| formula | space group | system | method | remark | result |
|---|---|---|---|---|---|
| bare Rh(111) | - | band of the symmetric Rh-C stretch of CH bonded to two C and Rh (mixed with the skeletal bend at CH bonded to two C and Rh; 2 modes per cell) at the reacting site before the step C5H5* + H* → CpH (earlier: CpH dissociates at a bond to H), 1.0 nm² cell | r2SCAN+rVV10 | - | mean length of the stretching bonds 2.186 Å; Cartesian force constant between the bond's two atoms (along the bond) 3.4 eV/Å²; share of the named motion in the band 52 % |
| gas-phase protolysis NbCp(CO)4 + N2H4 → Nb(NH2NH)(CO)4 + CpH | - | - | transition-state theory with Eckart tunneling on PW6B95-D3(BJ)//ωB97X-D3(BJ) | the same calculation in ωB97M-V missed its lab check on rates | log10 of the rate constant in cm³ molecule⁻¹ s⁻¹ (100 °C, high-pressure limit) -34.7; log10 of the rate constant in cm³ molecule⁻¹ s⁻¹ (200 °C, high-pressure limit) -30.6; log10 of the rate constant in cm³ molecule⁻¹ s⁻¹ (300 °C, high-pressure limit) -27.8; log10 of the rate constant in cm³ molecule⁻¹ s⁻¹ (400 °C, high-pressure limit) -25.9 |
| TiSi | Pnma | Pt on Si's site, rich limits set by the pure elements or spontaneous vacancies, ignoring other compounds | RPBE on r2SCAN geometries | not checked against measurements | solution energy (Ti-rich, Pt from bulk Pt) -1.14 eV; solution energy (Si-rich, Pt from bulk Pt) 0.34 eV |
| wurtzite GaN | P63mc | Al on Ga's site next to Mn on Ga's site, charge -1, spin 5/2, about C1 symmetry, nucleus: Mn with 4 N at 2.07 to 2.08 Å, part of the defect and with the most spin | r2SCAN on HSE06 geometries | - | net spin on the atom (in its Voronoi cell) 4.478 electrons |
| ordinary near-interface O atom in the a-Al$_2$O$_3$/SnO(001) system | - | 2.7 Å into the amorphous Al2O3 from interface 1, total charge +1, reaction: O-H → H on another O, sought towards the channel's middle | HISS | one path at one site in one model; not checked against measurements | forward barrier 0.86 eV; reverse barrier 2.33 eV; reaction energy (final less initial state) -1.47 eV |
| Co | Fm-3m | P trapped at a vacancy, ferromagnetic, P next to 12 Co, including the vacancy's formation, P taken from P2 gas | PBEsol on rescaled RPBE geometries | not checked against measurements | solution energy (without zero-point energy) -2.34 eV; solution energy (with zero-point energy from RPBE) -2.33 eV |
| monoclinic zirconia | - | Zr-site La next to an O vacancy defect ($\mathrm{La_{Zr}}$–$\mathrm{Vac_{O}}$), charge -1, on the O site with 3 Zr at 2.05 to 2.16 Å, atom: Zr with 6 O at 2.05 to 2.31 Å, 2.2 Å from the defect | r2SCAN | the vacancy's electrons may be shared out unevenly | Bader charge of Zr (ground state) 2.20 e; change in the Bader charge of Zr (from the perfect crystal) -0.46 e |
| Al-doped ZnSe (F-43m, 6.25% of Zn sites substituted, 1.4×10²¹ cm⁻³) | - | neutral dopants in a periodic supercell, undoped r2SCAN lattice parameters, without SOC | LAK on r2SCAN geometries | not checked against measurements; the sampled k-points may miss some valleys | Fermi level above the conduction band edge (undoped host with as many electrons in jellium) 1.235 eV |
| monolayer h-BN | - | reaction ZnEt2 → ZnEt* + Et* (dissociative adsorption), 1.35 nm² cell | r2SCAN+rVV10 | - | Zn-N distance at the transition state (a bond that the reaction forms) 2.06 Å; C-B distance at the transition state (a bond that the reaction forms) 1.89 Å; Zn-C distance at the transition state (a bond that the reaction breaks) 2.14 Å |
| ZB GaN containing 25% strontium and 25% titanium (cation basis) | - | unstressed, disorder represented by a single Ga$_{24}$Sr$_{12}$Ti$_{12}$N$_{48}$ quasirandom cell | r2SCAN+rVV10 | not checked against measurements | energy relative to the wurtzite phase 134.5 meV per formula unit |
| a free-standing (001) film of 6 cation layers cut from monoclinic (P21/c) Hf0.5Zr0.5O2 | - | Hf and Zr in alternate planes, 2×1 cell, bare, doped with 2 In for Hf and 1 O vacancy per 53 Å² cell, dopants in the middle layers | LDA on r2SCAN+rVV10 geometries | not checked against measurements; its sign can depend on which middle layer the dopants took | change on doping in the vacuum-level step (face with the higher vacuum level before doping minus face with the lower vacuum level before doping) -0.30 eV |
| In-Ga-Zn oxide (amorphous, 2:3:1 metal atomic ratio) | - | O atom (neighbours Zn at 1.96 Å (which has 4 O), In at 2.02 Å (4 O), In at 2.08 Å (5 O)), defect-free, melt-quenched sample 7, broadened by 1 eV, energy scale aligned to the experimental peak of ZnO | LAK with a full core hole on r2SCAN geometries | such values missed their lab check; a learned potential made the glass | onset of the O K-edge absorption (where the cross-section reaches 0.25 Mb) 531.48 eV; centroid of the O K-edge absorption (over 528 to 548 eV) 538.36 eV; peak energy of the O K-edge absorption (1st of 5 peaks) 533.0 eV; peak energy of the O K-edge absorption (2nd of 5 peaks) 535.3 eV; peak energy of the O K-edge absorption (3rd of 5 peaks) 537.3 eV; peak energy of the O K-edge absorption (4th of 5 peaks) 541.1 eV |